Compound	Symmetry	Theory	Remark	Effective mass of electrons [m₀]
Lu4Si3GeO14	Pm, #6	r2SCAN meta-GGA	-	0.51
KNa2Sb	R3m, #160	r2SCAN meta-GGA	-	0.14
HgPb4S5	R-3m	HSE06 hybrid DFT	doubtful	0.19
CdPbSeTe	P3m1, #156	r2SCAN meta-GGA	-	0.25
KNa2PO4	I-42m, #121	HLE17	-	0.55
RbBa2O6At	R-3, #148	EV93	-	0.89
Sr3Ca2Bi2O2	P-4m2, #115	mBEEF	-	0.21
Cd4S3Te	P-4m2	GGA-PBEsol	-	0.08
SrLaAsS	R3m, #160	vdW-DF-cx	-	0.31
Ca2CdI6	P-31m, #162	DFT-LDA	doubtful	0.34
CdMg6S7	R3m	GGA-PBEsol	-	0.26
MgZn4Se5	I-4, #82	DFT-LDA	-	0.11
Cs3RbMg4Bi4	I4mm, #107	GGA-PBEsol	-	0.08
Ga4PAs2Sb	Amm2	r2SCAN+rVV10	doubtful: the gap is so narrow that the bands may be inverted	0.05
AgZnGaS3	Cm, #8	r2SCAN+D4	-	0.18
HfZr2SSe5	Cm	rVV10	doubtful	0.52
Tl2AgBiCl6	Fm-3m, #225	GGA-PBEsol	-	0.37
Mg3PI3	Pm	PBEsol+D3(BJ)	-	0.22
CaBi2S4	C2/m, #12	GGA-PBEsol	-	0.29
Cs2SrZn2S4	C2/m	GGA-PBEsol	-	0.28
Cd3HgF8	Pm, #6	r2SCAN+SOC	-	0.36
InAl2P2N	I-4m2	mTASK	-	0.16
Sc2GaAlN4	P4/mmm, #123	r2SCAN meta-GGA	-	0.31
Sr3VBiO8	R3m, #160	r2SCAN+D3(BJ)-ATM	-	0.39